DFT (r2SCAN) run on SrRhGa [No. 129] finished: volume = 23.9 Å³ per atom
DFT (r2SCAN) run on MgPtAl [No. 129] finished: volume = 17.4 Å³ per atom